DFT results

compound; space group; system; method; band gap of the bands used, in HSE06 with spin-orbit coupling [eV]
HgW₂Se₄ (mercury tungsten selenide); P-3m1; temperature: 600, bands: hse06, carriers: electrons, doping: 19; r2SCAN's bands fitted to HSE06's (with spin-orbit coupling); 0.84
LiZr2RhIrCuSn2; R3m; temperature: 600, bands: hse06, carriers: holes, doping: 19; r2SCAN's bands fitted to HSE06's (with spin-orbit coupling); 0.95
CsAlSb₄ (cesium aluminum antimonide); Pnma; temperature: 600, bands: hse06, carriers: electrons, doping: 19; r2SCAN's bands fitted to HSE06's (with spin-orbit coupling); 0.82
Zn2Te3O8; C2/c; temperature: 900, bands: hse06, carriers: electrons, doping: 19; r2SCAN's bands fitted to HSE06's (with spin-orbit coupling); 4.71
Y₃Au₃BiSb₃ (yttrium gold bismuth antimonide); R3c; temperature: 300, bands: hse06, carriers: holes, doping: 19; r2SCAN's bands fitted to HSE06's (with spin-orbit coupling); 0.75
Tl₄CaTe₃ (thallium calcium telluride); I4/mcm; temperature: 300, bands: hse06, carriers: holes, doping: 19; r2SCAN's bands fitted to HSE06's (with spin-orbit coupling); 0.25
CdIn₆As₄Se₄; F-43m; temperature: 600, bands: hse06, carriers: holes, doping: 19; r2SCAN's bands fitted to HSE06's (with spin-orbit coupling); 0.62
Bi₄Te₅S; R-3m; temperature: 300, bands: hse06, carriers: electrons, doping: 19; r2SCAN's bands fitted to HSE06's (with spin-orbit coupling); 0.19
ZnRh₂Se₄ (zinc rhodium selenide); Fd-3m; temperature: 600, bands: hse06, carriers: electrons, doping: 19; r2SCAN's bands fitted to HSE06's (with spin-orbit coupling); 1.18
BiGeTe3; R-3; temperature: 600, bands: hse06, carriers: holes, doping: 19; r2SCAN's bands fitted to HSE06's (with spin-orbit coupling); 0.53
CuZn2Au3Si2Te8; P-4; -; r2SCAN's bands fitted to HSE06's (with spin-orbit coupling); 0.75
PaCoGe (protactinium cobalt germanide); F-43m; temperature: 900, bands: hse06, carriers: holes, doping: 19; r2SCAN's bands fitted to HSE06's (with spin-orbit coupling); 0.42